Computed values

## amorphous InGaZnO4 quenched at 270 K/ps, O atom (neighbours Zn at 1.93 Å (which has 4 O), Zn at 1.94 Å (3 O), Zn at 1.98 Å (4 O), In at 2.34 Å (6 O)), defect-free, quenched sample 6, 1 eV broadening, energy scale calibrated to ZnO's measured peak
r2SCAN with half a core hole results
remark: such values missed their lab check; a learned potential made the glass
peak energy of the O K-edge absorption (5th of 5 peaks): 546.8 eV

## bilayer of ZrSSe (S-Zr-Se from the bottom) on ZrS2 in AbC BaC stacking, sites lettered from the bottom, anions in capitals, strained to a common lattice
LDA results
remark: not checked against measurements
valence band maximum relative to the vacuum above: -5.886 eV
conduction band minimum relative to the vacuum above: -5.612 eV

## Ge(100)-(2×1), with one OH and one H on each dimer, and every OH on the same side of the row, surface Ge atom (bonded to H and 2 Ge, and to O of the adsorbate; 1.5 Å below the adsorbate-free surface's top heavy atom) beside reacted N2O (split into N2 (with no bond to the surface) and O (on Ge)), coverage 0.78 per nm²
r2SCAN+rVV10 results
remark: other products may be lower
bond length Ge-H: 1.54 Å
bond length Ge-Ge: 2.45 Å
bond length Ge-O (to the adsorbate): 1.79 Å

## GeSe2 in non-crystalline form, one H2 molecule, at one cell's bottleneck, centred 2.59 Å from the nearest atom of the undisturbed glass, closest contact H to Se 2.77 Å, at the transition state
r2SCAN+rVV10 results
remark: a learned potential made the glass
harmonic wavenumber of the guest with the glass held still (highest mode): 4340 cm-1
harmonic wavenumber of the guest with the glass held still (2nd highest mode): 560 cm-1
harmonic wavenumber of the guest with the glass held still (3rd highest mode): 420 cm-1
harmonic wavenumber of the guest with the glass held still (4th highest mode): 370 cm-1
harmonic wavenumber of the guest with the glass held still (5th highest mode): 140 cm-1

## CCHCHCO* dissociation into CHCHC* and CO* on Ir(100)
harmonic transition-state theory on r2SCAN+rVV10//rev-vdW-DF2 results
remark: the same calculation in rev-vdW-DF2 missed its lab check on barriers
log10 of the forward rate constant in s⁻¹ (200 °C): 5.7
log10 of the forward rate constant in s⁻¹ (300 °C): 7.1
log10 of the forward rate constant in s⁻¹ (400 °C): 8.0
log10 of the backward rate constant in s⁻¹ (300 °C, per site at unit coverages): -1.5

## Si vacancy near the Si2N2O/Si(001) interface, 3.5 Å into the Si from interface 1, at a site bonded to 4 Si
HSE06 results
remark: one site in one model; a broken-symmetry spin state; this method missed its lab check
isotropic Si-29 hyperfine coupling of the atom with the most spin (charge state +1): -216.9 MHz

## GeSe in non-crystalline form, reaction Ge-Ge + H2O → Ge-OH + H-Ge of one molecule with one Ge-Ge bond, at one 2.56 Å bond picked as typical, with the attacked Ge bonded to 1 Se and 2 Ge, and the leaving Ge to 1 Se and 3 Ge at angles of 98°, 128° and 132° to the bond
r2SCAN+rVV10 results
remark: a learned potential made the glass; other bonds change too; includes a lasting rearrangement of the glass
zero-point correction to the energy of the molecule beside the bond before it reacts (relative to the free gas and the empty glass): 0.06 eV

## Nb2O5 in non-crystalline form, reaction Nb-O + H2S → Nb-SH + H-O of one molecule with one Nb-O bond, at one 2.01 Å bond picked for a low transition state, with the attacked Nb bonded to 5 O, and the leaving O to 2 Nb at an angle of 151° to the bond
r2SCAN+rVV10 results
remark: a learned potential made the glass; other bonds change too
zero-point correction to the energy of the molecule beside the bond before it reacts (relative to the free gas and the empty glass): 0.12 eV